CuInSe₂ (I4̄2m, No. 121) / r2SCAN+rVV10 and r2SCAN / centre of the most intense infrared absorption band: 185 cm⁻¹ / integrated intensity of the strongest infrared absorption band: 251 km/mol / total infrared absorption intensity: 442 km/mol / highest polar LO phonon frequency: 306 cm⁻¹
ZrSnSi2O7 (C2) / r²SCAN / centre of the most intense infrared absorption band: 866 cm⁻¹ / integrated intensity of the strongest infrared absorption band: 2465 km/mol / total infrared absorption intensity: 12359 km/mol / highest polar LO phonon frequency: 1083 cm⁻¹
BaCaZnSb₂ (Cmc2₁, No. 36) / r2SCAN+rVV10 and r2SCAN / centre of the most intense infrared absorption band: 156 cm⁻¹ / integrated intensity of the strongest infrared absorption band: 265 km/mol / total infrared absorption intensity: 1111 km/mol / highest polar LO phonon frequency: 233 cm⁻¹
C₄H₁₄N₂O₁₀Te₂V₂ (P1̄, No. 2) / r2SCAN+U+rVV10 and r2SCAN+U / centre of the most intense infrared absorption band: 2997 cm⁻¹ / integrated intensity of the strongest infrared absorption band: 3674 km/mol / total infrared absorption intensity: 23458 km/mol / highest polar LO phonon frequency: 3372 cm⁻¹
MnSnF₆ (R3̄, No. 148) / r2SCAN+U and HSE06 / centre of the most intense infrared absorption band: 550 cm⁻¹ / integrated intensity of the strongest infrared absorption band: 706 km/mol / total infrared absorption intensity: 1882 km/mol / highest polar LO phonon frequency: 634 cm⁻¹
Na₄NpO₄(OH)₃·2H₂O (P1̄, No. 2) / r²SCAN / centre of the most intense infrared absorption band: 2653 cm⁻¹ / integrated intensity of the strongest infrared absorption band: 2264 km/mol / total infrared absorption intensity: 14631 km/mol / highest polar LO phonon frequency: 3747 cm⁻¹
MgZrN2 (R-3m) / r²SCAN / centre of the most intense infrared absorption band: 291 cm⁻¹ / integrated intensity of the strongest infrared absorption band: 4768 km/mol / total infrared absorption intensity: 7671 km/mol / highest polar LO phonon frequency: 676 cm⁻¹
Na₃Al(HPO₄)(PO₄)(OH) (C2/m, No. 12) / r²SCAN / centre of the most intense infrared absorption band: 3002 cm⁻¹ / integrated intensity of the strongest infrared absorption band: 3046 km/mol / total infrared absorption intensity: 11733 km/mol / highest polar LO phonon frequency: 3777 cm⁻¹
Al2Sn(BO3)2F2 (I41/amd) / r²SCAN / centre of the most intense infrared absorption band: 1308 cm⁻¹ / integrated intensity of the strongest infrared absorption band: 1653 km/mol / total infrared absorption intensity: 8819 km/mol / highest polar LO phonon frequency: 1428 cm⁻¹
BaCa₂Bi₂ (P3̄m1, No. 164) / r2SCAN+rVV10 and r2SCAN / centre of the most intense infrared absorption band: 159 cm⁻¹ / integrated intensity of the strongest infrared absorption band: 398 km/mol / total infrared absorption intensity: 799 km/mol / highest polar LO phonon frequency: 180 cm⁻¹
BiSb₃Te₆ (R3̄m, No. 166) / r2SCAN+rVV10 and r2SCAN / centre of the most intense infrared absorption band: 59 cm⁻¹ / integrated intensity of the strongest infrared absorption band: 3339 km/mol / total infrared absorption intensity: 7919 km/mol / highest polar LO phonon frequency: 160 cm⁻¹
orthorhombic KCdF3 (Pnma) / r²SCAN / centre of the most intense infrared absorption band: 388 cm⁻¹ / integrated intensity of the strongest infrared absorption band: 151 km/mol / total infrared absorption intensity: 928 km/mol / highest polar LO phonon frequency: 461 cm⁻¹
LaRhTe (F4̄3m, No. 216) / r2SCAN+rVV10 and r2SCAN / centre of the most intense infrared absorption band: 156 cm⁻¹ / integrated intensity of the strongest infrared absorption band: 205 km/mol / total infrared absorption intensity: 397 km/mol / highest polar LO phonon frequency: 167 cm⁻¹
K₃SbSe₄ (R3c, No. 161) / r2SCAN+rVV10 and r2SCAN / centre of the most intense infrared absorption band: 157 cm⁻¹ / integrated intensity of the strongest infrared absorption band: 255 km/mol / total infrared absorption intensity: 877 km/mol / highest polar LO phonon frequency: 261 cm⁻¹
Sr₂VO₃(PO₄) (Cm, No. 8) / r²SCAN / centre of the most intense infrared absorption band: 842 cm⁻¹ / integrated intensity of the strongest infrared absorption band: 1577 km/mol / total infrared absorption intensity: 8562 km/mol / highest polar LO phonon frequency: 1132 cm⁻¹
CaSnO₃ (P2₁/c, No. 14) / r²SCAN / centre of the most intense infrared absorption band: 321 cm⁻¹ / integrated intensity of the strongest infrared absorption band: 727 km/mol / total infrared absorption intensity: 3432 km/mol / highest polar LO phonon frequency: 701 cm⁻¹
Rb2Li2GeO4 (P-1) / r²SCAN / centre of the most intense infrared absorption band: 646 cm⁻¹ / integrated intensity of the strongest infrared absorption band: 590 km/mol / total infrared absorption intensity: 3622 km/mol / highest polar LO phonon frequency: 793 cm⁻¹
InCr(BF4)F2 (P1) / r2SCAN+U and HSE06 / centre of the most intense infrared absorption band: 1134 cm⁻¹ / integrated intensity of the strongest infrared absorption band: 958 km/mol / total infrared absorption intensity: 4002 km/mol / highest polar LO phonon frequency: 1189 cm⁻¹
Pb3Zr2TiO9 (P3m1) / r²SCAN / centre of the most intense infrared absorption band: 205 cm⁻¹ / integrated intensity of the strongest infrared absorption band: 6168 km/mol / total infrared absorption intensity: 23193 km/mol / highest polar LO phonon frequency: 794 cm⁻¹
In₂AlCrO₆ (R3, No. 146) / r2SCAN+U and HSE06 / centre of the most intense infrared absorption band: 451 cm⁻¹ / integrated intensity of the strongest infrared absorption band: 2186 km/mol / total infrared absorption intensity: 7941 km/mol / highest polar LO phonon frequency: 721 cm⁻¹
Y₂CuFeO₆ (P2₁/c, No. 14) / r2SCAN+U and HSE06 / centre of the most intense infrared absorption band: 345 cm⁻¹ / integrated intensity of the strongest infrared absorption band: 1497 km/mol / total infrared absorption intensity: 9862 km/mol / highest polar LO phonon frequency: 632 cm⁻¹
YInTeO₆ (P312, No. 149) / r²SCAN / centre of the most intense infrared absorption band: 498 cm⁻¹ / integrated intensity of the strongest infrared absorption band: 1823 km/mol / total infrared absorption intensity: 6671 km/mol / highest polar LO phonon frequency: 724 cm⁻¹
La2MgSiO6 (R-3) / r²SCAN / centre of the most intense infrared absorption band: 181 cm⁻¹ / integrated intensity of the strongest infrared absorption band: 2142 km/mol / total infrared absorption intensity: 9034 km/mol / highest polar LO phonon frequency: 757 cm⁻¹
Cs₂SnAs₂ (Ibam, No. 72) / r2SCAN+rVV10 and r2SCAN / centre of the most intense infrared absorption band: 184 cm⁻¹ / integrated intensity of the strongest infrared absorption band: 430 km/mol / total infrared absorption intensity: 704 km/mol / highest polar LO phonon frequency: 231 cm⁻¹
TiGeTe₄ (Cmc2₁, No. 36) / r2SCAN+rVV10 and r2SCAN / centre of the most intense infrared absorption band: 202 cm⁻¹ / integrated intensity of the strongest infrared absorption band: 340 km/mol / total infrared absorption intensity: 820 km/mol / highest polar LO phonon frequency: 272 cm⁻¹
RbIn5S8 (C2/m) / r²SCAN / centre of the most intense infrared absorption band: 219 cm⁻¹ / integrated intensity of the strongest infrared absorption band: 1096 km/mol / total infrared absorption intensity: 5710 km/mol / highest polar LO phonon frequency: 359 cm⁻¹
clinohedrite (CaZnSiO₄·H₂O) / r²SCAN / centre of the most intense infrared absorption band: 2987 cm⁻¹ / integrated intensity of the strongest infrared absorption band: 1495 km/mol / total infrared absorption intensity: 8713 km/mol / highest polar LO phonon frequency: 3328 cm⁻¹
GaAlCl4 (Pnna) / r2SCAN+rVV10 and r2SCAN / centre of the most intense infrared absorption band: 476 cm⁻¹ / integrated intensity of the strongest infrared absorption band: 347 km/mol / total infrared absorption intensity: 1408 km/mol / highest polar LO phonon frequency: 530 cm⁻¹
ZrFeIrAl (F4̄3m, No. 216) / r²SCAN / centre of the most intense infrared absorption band: 244 cm⁻¹ / integrated intensity of the strongest infrared absorption band: 1913 km/mol / total infrared absorption intensity: 2771 km/mol / highest polar LO phonon frequency: 311 cm⁻¹
Mn₂Sn₃O₈ (C2/m, No. 12) / r2SCAN+U and HSE06 / centre of the most intense infrared absorption band: 451 cm⁻¹ / integrated intensity of the strongest infrared absorption band: 1374 km/mol / total infrared absorption intensity: 7842 km/mol / highest polar LO phonon frequency: 678 cm⁻¹
KSmS₂ (R3̄m, No. 166) / r2SCAN+rVV10 and r2SCAN / centre of the most intense infrared absorption band: 179 cm⁻¹ / integrated intensity of the strongest infrared absorption band: 1176 km/mol / total infrared absorption intensity: 1488 km/mol / highest polar LO phonon frequency: 298 cm⁻¹
Li2B4O7 (I41cd) / r²SCAN / centre of the most intense infrared absorption band: 1359 cm⁻¹ / integrated intensity of the strongest infrared absorption band: 1762 km/mol / total infrared absorption intensity: 10555 km/mol / highest polar LO phonon frequency: 1492 cm⁻¹